Simulation summary

WAlC2 (P3m1)
functional: r2SCAN meta-GGA
density of states N(E) averaged over approximately E_F ± 0.4 eV: 0.358 states/eV per atom

IrB (iridium monoboride) (Pnma, orthorhombic), (010) slab, t_film = 7.7 Å
functional: HSE06 hybrid DFT
density of states N(E) averaged over approximately E_F ± 0.4 eV: 0.161 states/eV per atom

Al6 Cu1 Ir1 (P4/mmm, tetragonal), neutral Al vacancy (next to 8 Al and 4 Cu), calculated in a cell of 32 atoms
functional: r²SCAN+rVV10
density of states N(E) averaged over approximately E_F ± 0.4 eV: 0.383 states/eV per atom

Ru1 V3 (Cmcm, orthorhombic), Ta on the vanadium site (site 1 of 2), 16.7% Ta-doped
functional: DFT (PBEsol)
density of states N(E) averaged over approximately E_F ± 0.4 eV: 0.682 states/eV per atom

Ca1 Hf3 Pd12 (P4/mmm, tetragonal)
functional: optPBE-vdW
density of states N(E) averaged over approximately E_F ± 0.4 eV: 0.278 states/eV per atom

WSnS4 (Cm), Fe substituting for W, 1 in 6
functional: rVV10
density of states N(E) averaged over approximately E_F ± 0.4 eV: 0.388 states/eV per atom
spin polarization ratio near the Fermi energy: -0.75 %
net μ_spin per cell: 0.785 μB
maximum local spin moment: 1.186 μB

Al9 Cu1 Ni1 Pt4 (Cm, monoclinic)
functional: r2SCAN meta-GGA
density of states N(E) averaged over approximately E_F ± 0.4 eV: 0.446 states/eV per atom

Co4 Cu1 (P-6m2, hexagonal)
functional: HISS
remark: doubtful: the cell isn't fully relaxed
density of states N(E) averaged over approximately E_F ± 0.4 eV: 0.325 states/eV per atom
spin polarization ratio near the Fermi energy: -32.08 %
maximum local spin moment: 2.184 μB